DFT results

r2SCAN predicts that As4BGa2In (space group R3m, No. 160) (-1.6% (0001) biaxial strain) has an out-of-plane strain ε_⊥ for the (0001) orientation of 0.704 %.
AM05 predicts that Ag2PbS3SeSi (space group P1, No. 1) has a formation energy per atom of -0.37 eV/atom.
PBEsol gives HfMg2Zn2Zr7 (space group I4mm, No. 107) an electronic DOS in a window of about ±0.4 eV centered on the Fermi energy of 0.924 states/eV per atom, a Hill shear modulus of 31.89 GPa, a Young's modulus E in the Hill approximation of 84.37 GPa, a largest normal-mode wavenumber at the simulation cell's Brillouin-zone center of 229.0 cm-1, a formation energy referenced to the P4/mmm phases of MgZr4Zn and MgHf4Zn of -0.292 meV per atom and a ν (Hill average) of 0.323.
HSE06 predicts that GaInPSb (space group R3m, No. 160) (uniaxially strained by +2.4% along [0001]) has an electronic DOS in a window of about ±0.2 eV centered on the Fermi energy of 0.037 states/eV per atom, an E_strain of 5.234 meV per atom and an applied uniaxial stress (σ > 0 for tension) of 2.549 GPa.
WC predicts that SrZnCdF6 (space group P312) has a Hill shear modulus of 21.87 GPa, a Young's modulus E in the Hill approximation of 59.35 GPa, a largest normal-mode wavenumber at the simulation cell's Brillouin-zone center of 433.7 cm-1, a formation energy referenced to the P-31m phases of SrZn2F6 and SrCd2F6 of 6.493 meV per atom, a ν (Hill average) of 0.357 and a longitudinal acoustic velocity (polycrystalline average) of 4.646 km s⁻¹.
r2SCAN-L predicts that AgCuAl2 (space group I4/mmm) (on the lattice of AgCuZn2) has an electronic DOS in a window of about ±0.2 eV centered on the Fermi energy of 0.369 states/eV per atom and a mean Fermi velocity ⟨v_F⟩ of 8.611 10⁵ m/s.
r2SCAN predicts that HfTiAu2 (space group P4mm) (-0.75% biaxial strain in the (001) plane) has a unit-cell parameter a of 3.389 Å, a unit-cell parameter c of 6.252 Å, a mass density of 14.34 g/cm³, a ⟨d_NN⟩ of 2.780 Å, a shortest Au–X distance (X in the first shell) of 2.737 Å and a first-shell Au bond distance (max.) of 3.389 Å.
HSE06 predicts that As4Si3 (space group P6_3/m, No. 176) has an atomic volume of 24.6 A^3/atom.